Calculated properties

Compound & Space group & System & Functional & Remark & Result \\
\hline
initially clean Cu2O(111) with 4.8 adsorbed HCl molecules per nm² & - & reaction HCl(g) → HCl(surface, split or whole), cell area 1.24 nm² & RPBE//r²SCAN+rVV10 & not checked against measurements; a rebuilt layer, which a real surface needn't reach & mean energy change of the reaction on going from zero to this coverage -1.24 eV; mean reaction energy between 2.4 nm⁻² and this coverage -1.01 eV \\
a-Ta2O5 with OH coverage of 4.7 nm⁻² & - & O atom (in C3H8AlO2; bonded to C and Al; accepting an H bond from O) of the adsorbed product of the step O-AlMe(OiPr)* + H2O → O-Al(OH)(OiPr)* + CH4 (earlier: AlMe2(OiPr) monomer binds at O-H and loses Me as CH4), adsorption density 0.79 nm⁻² & r²SCAN ΔSCF on r²SCAN+rVV10 geometries & its lab check passed, but had no case like this; one small patch, and a learned potential made the glass; the surface is metastable, as it has a lower form; the product may have lower forms & O 1s binding energy (referenced to the vacuum level of the adsorbate-free surface, calibrated to one measured line) 535.72 eV; O 1s binding energy shift relative to the substrate peak 0.49 eV; ΔBE_initial(O 1s) vs. substrate peak -0.92 eV; final-state component of the O 1s CLS (referenced to the substrate line) 1.41 eV \\
ZrO2 & Pca21 & interstitial Fe & HSE06 & a lower state may be missing; this method missed its lab check on levels & photoluminescence linewidth at 300 K for recombination of a valence-band hole with the defect in charge state +1 0.64 eV \\
a single Sn adatom at a close-packed step of V(110) & - & - & PBEsol & the same calculation in r2SCAN+rVV10 missed its lab check on metal adatoms & E_ads(step foot) relative to the gas-phase atom (negative = exothermic) -5.317 eV \\
(101)-oriented alpha-cristobalite SiO2 with 4.9 Q3 Si-OH surface sites per nm² & - & band of the skeletal bend at C bonded to three C and Hf (mixed with the skeletal bend at CH bonded to two C and Hf; 2 modes per cell) at the reacting site after the step O-H* + Hf(MeCp)2Me(OMe) → O-Hf(MeCp)2Me* + MeOH, simulation cell of 1.6 nm² & PBEsol & not checked against measurements; the product may have lower forms & surface-normal component of the infrared intensity per cell 1.9 km/mol \\
a-Ga-Zn-O (cation ratio Ga:Zn = 2:1) & - & O atom (bonded to 2 Ga and 1 Zn at 1.85 to 1.88 Å) (the lower in coupling of 2 such), defect-free quenched configuration #8 & HSE06 on r²SCAN geometries & such values missed their lab check; a learned potential made the glass & ¹⁷O quadrupolar coupling constant C_Q 4.68 MHz \\
P-4m2 GaAlAs2 doped with 1.4×10²¹ cm⁻³ C (6.25% of the As sites) & - & long-range-ordered alloy, regularly spaced neutral dopants, constrained to the pristine r2SCAN cell, no SO coupling & LAK on r²SCAN geometries & not checked against measurements & E_VBM − E_F 0.258 eV; depth of E_F below the CB edge 1.988 eV \\
a free-standing (101) film of 6 cation layers cut from tetragonal (P42/nmc) Hf0.5Zr0.5O2 & - & indexed on a 3.6 × 3.6 × 5.2 Å cell, Hf and Zr in alternate planes, with 2 H2O taken up on each face, doped with 1 Si for Hf per 45 Å² cell, dopants in the second cation layer at the face with the higher vacuum level before doping & LDA on r²SCAN+rVV10 geometries & not checked against measurements & Si solution energy E_sol (α-cristobalite as source, monoclinic HfO2 as by-product) 0.308 eV per Si \\
Cl-covered Ge(001)-2×1 & - & reaction SiH2(g) + Cl* → SiH2Cl* (insertion in a surface bond) at a surface Ge atom, surface supercell of 2.56 nm² & HSE06-D3(BJ)//r²SCAN+rVV10 with a ωB97M-V cluster correction & not checked against measurements; a barrierless path may exist; a lower path may exist; a structure isn't fully relaxed; other bonds change too & ΔE_TS with reactants at infinite separation as reference -0.65 eV \\
HBr adsorbed at the bare (110) facet of InAs & - & coverage 0.64 per nm², reacted: split into Br (on In) and H (on As), 1 Br-H bond opened & r²SCAN+rVV10 & this method missed its lab check; other products may be lower & energy change on reactive adsorption of the gas-phase molecule (negative if exothermic) -1.27 eV \\
molybdenum & No. 229 & ordered alloy formed by replacing 1 out of every 16 Mo atoms with Zn, neutral Mo15Zn supercell, space group Pm-3m, uniaxial tension along [100], transverse stresses relaxed & r2SCAN & - & lateral strain ε_lat normal to the plane containing the load axis and [010] at 1% longitudinal tensile strain -0.3 %; lateral strain ε_lat normal to the plane containing the load axis and [010] at 2.5% longitudinal tensile strain -0.7 %; lateral strain ε_lat normal to the plane containing the load axis and [010] at 5% longitudinal tensile strain -1.4 %; lateral strain ε_lat normal to the plane containing the load axis and [010] at 7.5% longitudinal tensile strain -2.1 %; lateral strain ε_lat normal to the plane containing the load axis and [010] at 10% longitudinal tensile strain -2.8 %; lateral strain ε_lat normal to the plane containing the load axis and [010] at 12.5% longitudinal tensile strain -3.6 % \\
CH2C(O)CHCCCH(ads) → CH2C(O)CHCC(ads) + CH(ads) on Rh(100) & - & - & RPBE//rev-vdW-DF2 & - & activation energy (E_a) relative to the adsorbed reactant state 0.96 eV \\
WOF4(ads) → WF4(ads) + O(ads) on Si-terminated tetragonal WSi2(112), N(CH3)2-precovered at 3.2 nm⁻² & - & A = 1.24 nm² & rev-vdW-DF2 & this method missed its lab check on clean surfaces' barriers; the barrier may be too high, as the path starts above the reactants' lowest state; the surface itself rearranges; a lower path, on which other bonds change too, may exist; only an estimate, as no saddle converged; further bonds break past the saddle & activation energy (E_a) relative to the adsorbed reactant state 0.85 eV \\
monoclinic hafnia & - & Y substituting for Hf neighboring W substituting for Hf (Y_Hf–W_Hf), charge +1, atom: Y with 7 O at 2.15 to 2.37 Å, part of the defect & r²SCAN ΔSCF & such values missed their lab check, which had only other elements & Y 3d XPS chemical shift vs. Y on the Hf site (q = -1) 0.61 eV; Y 3d initial-state CLS vs. Y_Hf (q = -1) 0.62 eV; final-state screening term in ΔE_B(Y 3d) relative to Y_Hf(q = -1) -0.01 eV \\
single Sn adatom on H-terminated Si(111) (one H per surface Si atom) & - & - & rev-vdW-DF2 & the same calculation in r2SCAN+rVV10 missed its lab check on barriers; it has partly or wholly broken a bond of the surface; assumes that the spin changes freely along the path & ΔE_hop, easy direction 0.904 eV \\
α-Al2O3 & R-3c & Hf on Al's site next to a vacancy of Al, charge -3, spin 1/2, about C1 symmetry, nucleus: Hf with 6 O at 1.91 to 2.26 Å, part of the defect and with the most spin & HSE06 & hardly checked against measurements for such a metal; the orbital term is left out, and may be large; the isotropic part lacks core polarization & principal component of A(¹⁷⁷Hf) with the smallest absolute value -96.7 MHz; ¹⁷⁷Hf HFC principal value A_ii (second largest in magnitude) -100 MHz; largest-magnitude principal value of the ¹⁷⁷Hf hyperfine tensor -159 MHz \\
gaseous Al(iPr)3 & - & name: triisopropylaluminium & CCSD(T)//ωB97X-D3(BJ) & - & VIE 8.56 eV; first adiabatic ionization energy 7.80 eV \\
cubic zinc telluride & - & Te vacancy neighboring N substituting for Te (V_Te–N_Te), most stable geometry for each charge state & r2SCAN & not checked against measurements & P_min (q = +1, E_F at VBM), lowest principal value of the elastic dipole tensor P_ij (P > 0 for expansion) -8.7 eV; elastic dipole tensor, middle principal component, q = +1, E_F at VBM, positive if the defect expands the lattice -8.2 eV; highest principal component of the elastic dipole tensor, P_max (charge state +1, Fermi level at the valence band maximum, positive for expansion of the host) -3.9 eV \\
amorphous In-Zn oxide (In:Zn = 1:2) & - & Zn atom (bonded to 4 O; 2.97 Å from the defect) at interstitial H (charge +1; as a hydroxyl; nearest metals Zn at 2.4 Å, Zn at 2.5 Å, In at 2.7 Å, In at 2.7 Å and Zn at 3.0 Å) & LAK on r²SCAN geometries & such values missed their lab check; a learned potential made the glass; the sign means little, as η is near 1 & ⁶⁷Zn quadrupole coupling constant (C_Q) -22.2 MHz \\
polar orthorhombic (Pca21) Hf0.75Zr0.25O2 with Ca on 6.25% of the cation sites and compensating vacancies on 3.12% of the O sites & - & stress-free, one quasi-random Hf23Zr7Ca2O62 cell, uniform polarization reversal through the tetragonal structure & PBEsol & not checked against measurements; the tetragonal structure is distorted & transition-state energy for polarization switching, relative to the initial polar state 48.7 meV per formula unit; end-point energy difference of the switching path (final minus initial) at fixed dopant arrangement 36.1 meV per formula unit; P_s = ΔP/2 along the c axis 45.2 μC/cm² \\
Ni(tmeda)Cl2/Zn(C2H5)2 thermal ALD of Ni on Ni(111) & - & doses: 10 Pa for 2 s then 100 Pa for 10 s, with 5 s purges, tmeda: tetramethylethylenediamine & a mean-field microkinetic model on optB88-vdW//rev-vdW-DF2 (worse than guessing on published processes) & this model missed its lab check; the model has no sink for the precursor's carbon, so any that stays limits growth; no growth of Ni, with solid C favoured; that may be false, as this functional puts deposition too far uphill; the outcome rests on a by-product's vapour pressure, which is very unsure & net growth per cycle of nickel at a deposition temperature of 100 °C 0.00 atoms/nm² \\
cubic yttria & No. 206 & Y vacancy neighboring N substituting for O (V_Y–N_O), charge -1, spin 1/2, on the Y site with 6 O at a mean 2.28 Å, about C1 symmetry, nucleus: Y with 5 O at 2.14 to 2.29 Å, 3.48 Å from the atom with the most spin & DD-PBE0 on HSE06 geometries & this charge is never the stable one; the isotropic part lacks core polarization & isotropic hyperfine constant a of yttrium-89 -0.30 MHz; ⁸⁹Y dipolar hyperfine coupling constant T (A∥ = A_iso + 2T) -0.30 MHz \\
ordered Hf0.5Zr0.5O2 & No. 7 & Ga substituting for Hf neighboring C substituting for O (Ga_Hf–C_O), polar orthorhombic phase, Hf and Zr in alternate (001) planes, charge +3, at a 3-fold site of O, C1 symmetry, local vibrational mode: the 2nd highest of 4 & r2SCAN & its lab check passed, but had no case like this; the structure may be metastable in r2SCAN & harmonic frequency ω 936 1/cm; vibrational frequency in the harmonic approximation with the defect's C labelled as ¹³C rather than ¹²C 913 1/cm; harmonic frequency ω with an O atom 1.40 Å away from the defect's C labeled as ¹⁸O instead of ¹⁶O 927 1/cm \\
gaseous Co(C15H23Si2)(cod) (C15H23Si2 has SMILES C[Si](C)(C)c1cc([Si](C)(C)C)[c-]2ccccc12) & - & from the crystal with space group P21/c, 4 formula units per primitive cell & r²SCAN on an unrelaxed geometry taken from a crystal & - & S = 1 state energy relative to S = 0 98 kJ mol⁻¹; S = 2 state energy relative to S = 0 372 kJ mol⁻¹ \\